DFT results

[r²SCAN] Mg13Ga3 (Amm2): density of electronic states at εF = 0.35 per eV per atom